With HSE06 on r²SCAN+rVV10 geometries, we obtain for Hf0.5Zr0.5O2:Y,F (P21/c monoclinic) with 3.12% cation-site Y and 1.56% anion-site F (fully relaxed, single Zr16Hf15YO63F SQS) (remark: not checked against measurements) an energy relative to the polar o-phase (Pca2_1) of -62.7 meV per formula unit. Calculations on the aqueous cleavage of the Si-B bond of SiH2(OH)-BH3⁻ (a cluster model of boron-doped silicon) by F⁻ with NH4⁺ (3 extra explicit H2O, [preassociated etchant] = 1 M, direct route, no adduct) with LC-ωPBE-D3(BJ)/SMD//B3LYP-D4 (remark: this method missed its lab check) yield a relative Gibbs energy of the pre-reactive complex (25 °C, separated reactants as zero) of 26.7 kJ mol⁻¹, a ΔG(TS1) relative to reactants at infinite separation, 2 H transfers, 25 °C of 126.2 kJ mol⁻¹, a free energy of INT1 (bond still intact) relative to isolated reactants at 25 °C of 63.5 kJ mol⁻¹, a free energy of the second transition state (2 hydrogen transfers) with respect to the isolated reactants at 25 °C of 72.3 kJ mol⁻¹, a Gibbs energy of the second intermediate relative to the separated reactants, with the bond intact, 25 °C of 58.6 kJ mol⁻¹ and a Gibbs energy of the third transition state relative to the separated reactants (Si-F forms and Si-B breaks, 25 °C) of 69.8 kJ/mol. With rev-vdW-DF2, we obtain for interstitially dissolved H in the subsurface region of Ti5Si3(0001) terminated by Si and Ti (H adlayer at 10.4 at./nm² (5 at./cell), most weakly held atom buried at its energetically preferred site no more than 2.15 Å down, rest of the layer still on the surface) a maximum host displacement Δr_max due to all H atoms in the cell of 0.24 angstrom and a H-induced host strain energy (supercell total for all H atoms) of 0.32 eV. With DFT (PBEsol), we obtain for the band of the O-H stretch of hydrogen-bonded OH bonded to Ru and Si (one mode per cell) at the reacting site before the step O-H* + O-Ru(EtCp)* → (O)2Ru* + EtCpH (earlier: Ru(EtCp)(dmpd) binds at O-H and loses dmpd as Hdmpd; dmpd = 2,4-dimethylpentadienyl) on amorphous SiO2 with 4.1 OH per nm² (1.5 nm² cell) (remark: not checked against measurements; one small patch, and a learned potential made the glass) an out-of-plane IR intensity per cell of 90 km/mol. With HSE06 ΔSCF on r²SCAN geometries, we obtain for N on O's site next to Zr on Al's site in α-Al2O3 (R-3c) (charge 0, atom: Al with 1 N at 1.84 Å and 5 O at 1.86 to 2.01 Å, 1.8 Å from the defect) (remark: such values missed their lab check, which had only other elements) an Al 2p core-level shift relative to the perfect crystal of -0.56 eV. Calculations on cation-codoped polar orthorhombic Hf0.5Zr0.5O2 containing Y (6.25% of cation sites) and W (3.12% of cation sites) (stress-free cell, one SQS of composition Zr15Hf14Y2WO64, uniform +P to -P reversal, polar ↔ spacer layers) with DFT (PBEsol) (remark: not checked against measurements) yield a ferroelectric switching barrier of 44.6 meV per formula unit, an energy difference between the reversed and initial states at fixed dopant positions of 0.3 meV per formula unit and a spontaneous polarisation along c, taken as half the switched charge of 53.4 μC cm⁻². With DFT (r2SCAN), we obtain for an O atom (bonded to 1 In and 2 Ga; 3.94 Å from the defect) at an O vacancy (charge 0; the missing O was bonded to 2 In, 1 Ga and 1 Zn; nearest metals Zn at 1.4 Å, In at 1.8 Å, In at 2.3 Å, Ga at 2.7 Å and Ga at 3.8 Å) in amorphous 2:3:1 indium-gallium-zinc oxide (remark: not checked against measurements; a learned potential made the glass; with the core hole its sign may differ) an O 1s binding energy shift in the initial-state approximation, relative to the O mean in the pristine film of 0.01 eV and a change in the atom's initial-state O 1s binding energy on introducing the defect of -0.08 eV. Calculations on breaking of the Si–N bond in the SiCN model compound Si(CH3)2(NH2)-NHSiH3 by HF combined with H3PO4 under aqueous conditions (1 M pre-complexed etchant, +3 explicit H2O, associative route) with ωB97M-V/SMD//B3LYP-D4 (remark: this method missed its lab check) yield an electronic energy of the reactant complex relative to the isolated reactants of -95.0 kJ mol⁻¹, an electronic energy of the first saddle point (Si–F bond making with H transfer) relative to the separated-reactant asymptote of -67.2 kJ mol⁻¹, a ΔE_elec of the first intermediate (adduct) vs. separated reactants of -99.7 kJ mol⁻¹, an electronic energy of the hydrogen-transfer transition state (TS2) referenced to the infinitely separated reactants of -97.6 kJ mol⁻¹, an electronic energy of the adduct intermediate IM2 with respect to the separated reactants of -131.1 kJ mol⁻¹ and a product complex (PC) electronic energy relative to infinitely separated reactants of -120.4 kJ mol⁻¹. With LAK on r²SCAN geometries, we obtain for an O atom (bonded to 2 In and 2 Zn; 3.14 Å from the defect) at an O vacancy (charge 0; the missing O was bonded to 2 In and 2 Zn; nearest metals Zn at 1.6 Å, Zn at 1.7 Å, In at 2.0 Å, In at 2.3 Å and Ga at 3.3 Å) in amorphous 5:1:3 indium-gallium-zinc oxide (remark: such values missed their lab check; a learned potential made the glass; the structure isn't a minimum in HSE06) a ¹⁷O C_Q of 2.11 MHz. With r²SCAN+rVV10, we obtain for a Cl atom (in Cl2Si; bonded to Si; one of 2 alike) of the adsorbed product of the step SiCl3* → SiCl2* + Cl* (earlier: Si2Cl6 dissociates at its bond to SiCl3; SiCl3 = trichlorosilyl) on unpassivated germanium (100) in the p(2×2) tilted-dimer structure (surface coverage 0.78 nm⁻²) (remark: the product may have lower forms) a Cl-Si bond distance of 2.05 angstrom and a height relative to the topmost heavy atom of the surface before adsorption of 3.2 angstrom. With r²SCAN+rVV10//rev-vdW-DF2, we obtain for CH3CH2OH* → CH3CH2O* + H* on Mo(110) already carrying 10.7 × 10¹⁴ O adatoms/cm² (1.12 nm² of surface per periodic cell) (remark: the same calculation in rev-vdW-DF2 missed its lab check on clean surfaces' barriers; the layer rearranges into a lower form than its reference; the layer has a lower arrangement that the search missed) an Ea of the reverse step, with the products adsorbed apart as the reference of 2.04 eV. Calculations on Ca on Nb's site in NbB2 (P6/mmm) with DFT (r2SCAN) (remark: not checked against measurements; the ideal crystal is unstable in this method) yield a solution energy of Ca relative to bulk Ca and bulk Nb of 0.92 eV. With r²SCAN molecular dynamics, we obtain for the recoil ejection of Hf from the surface of hydroxylated monoclinic HfO2(-111), with 2.3 terminal OH and 2.3 bridging OH per nm², then modified (OH replaced by Br: 0.8 per nm²) (kick along the outward normal to the Hf atom, which has 6 Hf-O and 1 Hf-Br bonds to the surface and lies 2.12 Å below the highest atom, 1.31 nm² cell at 0 K, one trajectory after a recoil of 22.12 eV) a rise in potential energy 11.8 fs into the simulation of 2.02 eV, a rise in potential energy 22.3 fs into the simulation of 4.48 eV, a rise in potential energy 34.3 fs into the simulation of 7.00 eV, a rise in potential energy 49.3 fs into the simulation of 10.09 eV, a rise in potential energy 67.3 fs into the simulation of 12.86 eV and a rise in potential energy 94.3 fs into the simulation of 14.07 eV. Calculations on the gas-phase dissociative ionization e⁻ + CrCp(CO)(NO) → CrCp(CO)⁺ + NO + 2 e⁻ with r²SCAN-D4//ωB97X-D3(BJ) (remark: not checked against measurements) yield a thermodynamic threshold (T = 0 K) of 9.46 eV. Calculations on an O atom (bonded to 2 Ga and 1 Zn at 1.84 to 1.98 Å) in amorphous 1:3:2 indium-gallium-zinc oxide (pristine structure from quench run 6) with DFT (r2SCAN) (remark: such values missed their lab check; a learned potential made the glass) yield a ¹⁷O C_Q of 4.54 MHz and a quadrupolar asymmetry parameter ηQ of 0.85. With r²SCAN molecular dynamics, we obtain for a recoil event initiated on the tungsten sublattice of Se2 W1 (2H stacking, PKA with 6 bonded Se, 150-atom cell, 0 K, lattice from r2SCAN+rVV10, launched along [-1 0.52 0.48 0.11] (36° from a bonded neighbour), path 0.9 Å from the W atom 3.2 Å in front, one trajectory with 51.4 eV recoil energy) a kinetic energy of the primary knock-on atom at 93.1 fs of 1.75 eV, a kinetic energy of the primary knock-on atom at 145.42 fs of 1.76 eV, a kinetic energy of the primary knock-on atom at 210.86 fs of 0.55 eV, a kinetic energy of the primary knock-on atom at 317.23 fs of 0.71 eV, a kinetic energy of the primary knock-on atom at 469.17 fs of 0.34 eV and a kinetic energy of the primary knock-on atom at 703.79 fs of 0.42 eV. With optB88-vdW//rev-vdW-DF2, we obtain for the reaction Al(CH3CH(CH2)CH3)3* → Al(CH3CH(CH2)CH3)2* + CH3CH(CH2)CH3* on Al/Sc-terminated Al3Sc(111) precovered with 2.0 (MeCp) per nm² (2.03 nm² of surface per periodic cell) (remark: the same calculation in rev-vdW-DF2 missed its lab check on clean surfaces' barriers; the surface itself rearranges; it binds differently on the clean surface) a TS energy shift, covered minus clean surface, gas-referenced of 0.12 eV. Calculations on a C_O center in bixbyite In2O3 (Ia-3) (charge +3, spin 1/2, about C1 symmetry, nucleus: In with 6 O at 2.13 to 2.20 Å, 6.4 Å from the atom with the most spin) with r²SCAN on HSE06 geometries (remark: this charge is never the stable one) yield an e²Qq/h of ¹¹⁵In of -111 MHz and a net spin within the atom's Voronoi cell of 0.004 electrons. Calculations on a single Ir atom adsorbed at an A-type, square-microfaceted step of Pd(111) with transition-state theory on r²SCAN+rVV10 with PBEsol's prefactor (remark: this method missed its lab check on barriers; the adatom is metastable, as it's lower once it enters or rearranges the surface; functionals disagree on its spin; the slab's magnetism may be an artefact) yield a single-path rate of terrace migration by hopping at 25 °C of 8.6e+10 s⁻¹. With ωB97M-V/C-PCM//B3LYP-D4, we obtain for solution-phase oxidation of the Ge-Ge linkage of GeH2(OH)-GeH3 (a molecular cluster representing germanium) by H2O2 together with F⁻ in water (+3 explicit H2O, [preassociated etchant] = 1 M, one-step oxidation) (remark: this method missed its lab check; the change with temperature is unreliable; ωB97M-V's barriers for Ge and SiGe are far above those from measured etch rates) a log10(k_Eyring/s⁻¹) per bond at 80 °C with 1 mol/L pre-associated etchant of -6.0. Calculations on the aqueous cleavage of the Si-Si bond of Si(OH)F-Si on an edge of a ten-atom silicon cage capped with H, as on a (100) face (a cluster model of silicon), by OH⁻ with N(CH3)4⁺ (1 M pre-complexed etchant, +3 explicit H2O, associative route) with LC-ωPBE-D3(BJ)/SMD//B3LYP-D4 (remark: this method missed its lab check; the change with temperature is unreliable) yield a log10(k_Eyring/s⁻¹) per bond at 80 °C with 1 mol/L pre-associated etchant of 4.2. With r²SCAN+rVV10, we obtain for polar o-HfO2 with 6.25% of the cations replaced by Nd and 1.56% of the O sites left vacant as compensation ((001) film, in-plane biaxial strain 0%, a single quasi-random Hf30Nd2O63 configuration, best (lowest) unconstrained path found for reversing P in 32 f.u.) (remark: not checked against measurements) a ferroelectric switching barrier of 38.7 meV per formula unit. Calculations on an In atom (bonded to 6 O; 3.47 Å from the defect) at interstitial H (charge -1; as a hydroxyl; nearest metals Ga at 2.6 Å, In at 2.7 Å, In at 2.8 Å, In at 3.0 Å and In at 3.4 Å) in amorphous 3:2:1 indium-gallium-zinc oxide with DFT (r2SCAN) (remark: not checked against measurements; a learned potential made the glass; it may ionize in a larger cell; metals trap two of the electrons, and in HSE06 such forms are almost never as stable as charge +1; without the cell's charged background, about 0.2 eV higher per unit of positive charge; with the core hole its sign may differ) yield an In 1s binding energy shift in the initial-state approximation, relative to the In mean in the pristine film of -0.03 eV and a change in the atom's initial-state In 1s binding energy on introducing the defect of -0.06 eV. With harmonic transition-state theory on RPBE//rev-vdW-DF2, we obtain for the reaction Al(CH3)* → Al* + CH3* on Al/Ir-terminated IrAl(110) precovered with 9.8 Al per nm² (1.02 nm² of surface per periodic cell) (remark: an adsorbed state may be short-lived; the search may have missed a lower arrangement of the layer) a log10 kf(200 °C) in s⁻¹ of 8.5, a log10 kf(300 °C) in s⁻¹ of 9.2 and a log10 kf(400 °C) in s⁻¹ of 9.7. Calculations on a Mn_i center in O6 Pb2 Ti1 Zr1 (R3m) with DFT (r2SCAN) (remark: a lower state may be missing) yield a number of unpaired electrons per defect of charge +7 of 4, a number of unpaired electrons per defect of charge +4 of 3, a number of unpaired electrons per defect of charge +3 of 4, a number of unpaired electrons per defect of charge +2 of 3, a number of unpaired electrons per defect of charge +1 of 2 and a number of unpaired electrons per defect of charge 0 of 1. With G0W0@r²SCAN + r²SCAN relaxation energies, we obtain for a Pd_Y center in Y3Al5O12 garnet (remark: less sure for a partly filled d or f shell; the host's gap may be too narrow; not converged with the cell's size; not checked against measurements) a donor level (+1/0) above Ev of 1.83 eV. Calculations on a recoil event initiated on the silicon sublattice of N2 O1 Si2 (sinoite structure with axes ordered c < b < a, struck atom with 3 N and 1 O neighbours, 200-atom supercell at 0 K, kicked along [-1 -0.34 0.94], 36° from pointing at a bonded neighbour, on a path that misses the N atom 3.8 Å ahead by 0.9 Å, one trajectory after a 32.6 eV recoil) with HSE06 on r²SCAN geometries (remark: not checked against measurements; run without spin, though a magnetic state lies lower) yield a stored defect energy after relaxation of 16.76 eV. Calculations on a Sb_Zn center in wurtzite ZnO (P63mc) (net magnetization 0 μB (q = +3), 1 μB (q = +2), metastable geometry for q = +3) with DFT (r2SCAN) (remark: one charge is never the lowest (negative U); this method missed its lab check) yield a triple donor level (+3/+2) above Ev of 0.24 eV and a triple donor level (+3/+2) below Ec of 1.02 eV. Calculations on the elementary step RuF5* → RuF4* + F* on RuAl(100) (Al termination) with CH3 pre-adsorbed at 5.6 per nm² (1.07 nm² of surface per periodic cell) with rev-vdW-DF2 (remark: this method missed its lab check on clean surfaces' barriers; the layer rearranges into a higher form than its reference, and a lower one may exist) yield an ETS − EIS, with the adsorbed reactant as initial state of 0.57 eV, an Ea of the reverse step, with the products adsorbed apart as the reference of 2.18 eV and a TS energy shift, covered minus clean surface, gas-referenced of 1.49 eV. Calculations on an O atom (bonded to 2 In and 1 Ga; 2.62 Å from the defect) at an O vacancy with one H 3.9 Å away (charge -1; as H on metal; the missing O was bonded to 1 In, 2 Ga and 1 Zn; the metals nearest to the vacant site are Ga at 1.8 Å, In at 2.0 Å, In at 2.2 Å, Zn at 2.5 Å and In at 3.2 Å) in amorphous 1:2:1 indium-gallium-zinc oxide with LAK on r²SCAN geometries (remark: such values missed their lab check; a learned potential made the glass; the structure isn't a minimum in HSE06; metals trap two of the electrons, and in HSE06 such forms are almost never as stable as charge +1) yield a ¹⁷O C_Q of 4.39 MHz. With r²SCAN+rVV10, we obtain for the Ir(111)/Pca2_1-Hf0.5Zr0.5O2(111)/Ir(111) junction in short circuit (6 cation planes thick, ordered alloy, fcc Ir strained to fit the film, abrupt single-domain model, polarization counted from cubic fluorite, polarized from bottom to top, with one O vacancy just under cation plane 3 from the bottom (by its place in the cubic fluorite), on a site that is fourfold in the bulk, one per 45 Å², neutral cell, planes counted from the interface that the polarization points away from) (remark: not checked against measurements) a defect-induced band shift in cation layer 1 with respect to the Fermi level of -0.15 eV, a defect-induced band shift in cation layer 2 with respect to the Fermi level of -0.33 eV, a defect-induced band shift in cation layer 3 with respect to the Fermi level of -0.82 eV, a defect-induced band shift in cation layer 4 with respect to the Fermi level of -0.62 eV, a defect-induced band shift in cation layer 5 with respect to the Fermi level of -0.35 eV and a defect-induced band shift in cation layer 6 with respect to the Fermi level of -0.11 eV. With detailed balance with unit sticking on rev-vdW-DF2, we obtain for cyclo[CH(SiCl3)CHCHCHCH] adsorbed on Mo/Si-terminated tetragonal MoSi2(110) (remark: this method missed its lab check on binding energies; some starts fell apart, so it may be short-lived) a log10(k_des/s⁻¹) at 200 °C of 0.5, a log10(k_des/s⁻¹) at 300 °C of 3.8 and a log10(k_des/s⁻¹) at 400 °C of 6.1.